Calculated properties

According to transition-state theory on r2SCAN+rVV10, the reaction Ru(cymene)(chd·H)* + H2 → RuH(cymene)(chd·H)* + H* (with that H on an atom that held the fragment) on O-Ru(cymene)(chd·H)*-decorated amorphous Ta2O5 (4.7 OH per nm²), made by O-H* + Ru(cymene)(chd) → O-Ru(cymene)(chd·H)* (A = 1.27 nm², P = 10 Pa) (remark: not checked against measurements; a lower path may exist; one patch of a glass that a learned potential made; the slab has a lower form; with estimated vibrations) has a log10 of the prefactor of the reaction from the adsorbed state in s⁻¹ (250 °C) of 11.7 and a log10 of the rate constant of the reaction from the adsorbed state in s⁻¹ (250 °C) of 1.4.

At the transition-state theory on rev-vdW-DF2//r2SCAN+rVV10 level, tetrakis(dimethylamido)hafnium adsorbed on a full inhibitor layer of butylphosphonic acid (bound by BuPO3H2 → PC4H10O3* + ½ H2; 5.4 per nm²) on bare Co(0001) (1.47 nm² cell, gas at 10 Pa) (remark: not checked against measurements; with estimated vibrations) shows a log10 of the equilibrium fractional coverage by the intact molecule, ignoring reactions (250 °C) of -11.2.

According to RPBE//r2SCAN+rVV10, the reaction CoCp(CO)2 → C7H4CoO2* + H* (by C-H scission; CoCp(CO)2 = dicarbonyl(cyclopentadienyl)cobalt) on bare Cu(111) (0.88 nm² cell) (remark: r2SCAN+rVV10 missed its lab check on barriers) has a transition-state energy (relative to the separated reactants) of 2.22 eV.

According to transition-state theory on rev-vdW-DF2//r2SCAN+rVV10, the reaction Hf(OtBu)4 → Hf(OtBu)3* + OtBu* (Hf(OtBu)4 = tetrakis(tert-butoxo)hafnium) on amorphous Al2O3 with 7.2 F per nm² (2.22 nm² cell, gas at 10 Pa) (remark: this method missed its lab check on sticking probabilities; a higher saddle may lie on the way; an unconfirmed saddle; includes a rearrangement of the surface; one patch of a glass that a learned potential made; the slab has a lower form; with estimated vibrations) has a log10 of the net rate per site in s⁻¹, ignoring competing reactions (150 °C) of 4.1, a log10 of the net rate per site in s⁻¹, ignoring competing reactions (250 °C) of 4.0, a log10 of the net rate per site in s⁻¹, ignoring competing reactions (350 °C) of 4.0 and a log10 of the net rate per site in s⁻¹, ignoring competing reactions (450 °C) of 3.9.

According to r2SCAN+rVV10, the reaction Mo(C6H6)(C6H6·H)* + H2 → MoH(C6H6)(C6H6·H)* + H* (with that H on an atom that held the fragment) on β-Si3N4(0001) with 6.0 OH and 6.0 NH per nm², carrying the product of O-H* + Mo(C6H6)2 → O-Mo(C6H6)(C6H6·H)* (1.50 nm² cell) (remark: the slab has a lower form) has a H-O distance at the transition state (a bond that the reaction forms) of 2.01 Å, a Mo-H distance at the transition state (a bond that the reaction forms) of 2.48 Å, a H-H distance at the transition state (a bond that the reaction breaks) of 0.76 Å and a lower bound on the transition state's imaginary frequency of 319 cm-1.

At the transition-state theory on rev-vdW-DF2//r2SCAN+rVV10 level, the reaction Ru(tmm)(CO)3 → RuC7H6O3* (in which the surface's O-H bond parts; Ru(tmm)(CO)3 = tricarbonyl(trimethylenemethane)ruthenium) at a full inhibitor layer of aniline (bound by aniline + OH* → C6H6N* + H2O; 3.3 per nm²) on hydroxylated hexagonal La2O3(0001) (10.0 OH/nm²) (A = 1.20 nm², P = 10 Pa) (remark: not checked against measurements; includes a rearrangement of the surface; other bonds change too; the inhibitors move aside, over an unknown barrier; the slab has a lower form; the surface has many forms, and lower ones may exist; with estimated vibrations) shows a log10 of the net rate per site in s⁻¹, ignoring competing reactions (150 °C) of -17.1, a log10 of the net rate per site in s⁻¹, ignoring competing reactions (250 °C) of -14.1 and a log10 of the net rate per site in s⁻¹, ignoring competing reactions (350 °C) of -12.4.

According to r2SCAN+rVV10, the reaction GaCl3 → GaCl2* + Cl* on amorphous HfO2 surface with an OH density of 6.7 nm⁻² (slab cell with a surface area of 1.19 nm²) (remark: one patch of a glass that a learned potential made) has a Bader charge of the reacting Hf atom at the transition state of 2.69 e, a Bader charge of the reacting O atom at the transition state of -1.31 e, a Bader charge of the reacting Ga atom at the transition state of 1.77 e and a Bader charge of the reacting Cl atom at the transition state of -0.63 e.

At the transition-state theory on rev-vdW-DF2//r2SCAN+rVV10 level, the reaction C5H7O2* + H* → Hacac at a full inhibitor layer of acetylacetone (enol) (bound by Hacac + OH* → C5H7O2* + H2O; 2.5 per nm²) on disordered RuO2 layer on Ru(0001), with 3.8 OH per nm² (a model of ruthenium's native oxide) (1.57 nm² cell) (remark: r2SCAN+rVV10 missed its lab check on layers' densities and losses; a higher saddle may lie on the way; a structure isn't fully relaxed; its electronic state is in doubt; one patch of a glass that a learned potential made; other bonds change too; the loss may only thin the layer) shows a log10 of the net rate per site in s⁻¹, ignoring competing reactions (150 °C) of -11.9, a log10 of the net rate per site in s⁻¹, ignoring competing reactions (250 °C) of -6.9, a log10 of the net rate per site in s⁻¹, ignoring competing reactions (350 °C) of -3.5 and a log10 of the net rate per site in s⁻¹, ignoring competing reactions (450 °C) of -1.0.

At the rev-vdW-DF2//r2SCAN+rVV10 level, the reaction RuO4 → RuO3* + O* at a full inhibitor layer of 1-octanethiol (bound by OctSH → C8H17S* + ½ H2; 5.7 per nm²) on clean ruthenium (0001) surface (slab cell with a surface area of 1.57 nm²) (remark: not checked against measurements; from a constrained structure, not a true saddle; the inhibitors move aside, over an unknown barrier; the top may be a constrained point on the way into the layer) shows a transition-state energy (relative to the separated reactants) of 0.34 eV and a shift of the transition-state energy by the inhibitor (inhibited less uninhibited surface, each at its best site) of 4.87 eV.

At the transition-state theory on rev-vdW-DF2//r2SCAN+rVV10 level, the reaction CHO2* + H2 → HCOOH + H* at a full inhibitor layer of HCOOH (bound by HCOOH → CHO2* + ½ H2; 7.2 per nm²) on clean molybdenum (110) surface (A = 1.54 nm², P = 10 Pa) (remark: r2SCAN+rVV10 missed its lab check on layers' densities and losses) shows a Arrhenius activation energy of desorption of the gaseous product (250 °C) of 0.98 eV and a log10 of the rate constant of desorption of the gaseous product in s⁻¹ (250 °C) of 7.6.

According to transition-state theory on HSE06-D3(BJ)//r2SCAN+rVV10, the reaction Ge-H* + MoOCl4 → Ge-Cl* + MoHOCl3 on Si0.5Ge0.5(100)-(2×1) with the dangling bond of each dimer atom saturated by one H (A = 1.22 nm², P = 10 Pa) (remark: r2SCAN+rVV10 missed its lab check on sticking probabilities; an electron probably moves on adsorption; its electronic state is in doubt; one random arrangement of the alloy; with estimated vibrations) has a log10 of the net rate per site in s⁻¹, ignoring competing reactions (150 °C) of 1.5, a log10 of the net rate per site in s⁻¹, ignoring competing reactions (250 °C) of 1.1, a log10 of the net rate per site in s⁻¹, ignoring competing reactions (350 °C) of 0.8 and a log10 of the net rate per site in s⁻¹, ignoring competing reactions (450 °C) of 0.7.

At the ωB97M-V//r2SCAN+rVV10 level, the reaction C4H10O3P* + H2 → BuPO3H2 + H* at a full inhibitor layer of butylphosphonic acid (bound by BuPO3H2 + OH* → PC4H10O3* + H2O; 3.4 per nm²) on amorphous MoO3 with 4.1 OH/nm² (model of the native oxide on Mo) (slab cell with a surface area of 1.46 nm²) (remark: r2SCAN+rVV10 missed its lab check on layers' densities and losses; from a constrained structure, not a true saddle; one patch of a glass that a learned potential made; the reference surface relaxed to a lower form) shows an activation barrier (from the adsorbed state) of 1.74 eV and a transition-state energy (relative to the separated reactants) of 1.65 eV.